At the PBEsol level, inverse Heusler Mn2CoGe (uniaxial [001] strain of -0.5%) (remark: doubtful) shows a near-Fermi-level density of states (DOS, window half-width ≈ 0.2 eV) of 0.835 states/eV per atom, an average Fermi velocity of 1.234 10⁵ m/s, a spin polarization around the Fermi energy of 97.01 %, a maximum spin magnetic moment on a single atom of 2.647 μB, a strain energy E_s of 0.106 meV/atom and a uniaxial tensile stress (negative in compression) of -0.618 GPa.
At the PBE level, ScPb2SbO6 (space group Imm2) (-0.8% biaxial strain in the (100) plane) shows an electron effective mass m* of 0.36 mₑ.